Computed values

Q: What does DFT (r2SCAN) give for Pt7NiGe3Si5 [#6] (+2.4% biaxial strain in the (001) plane)?
A: The calculated energy band gap is 0.00 eV.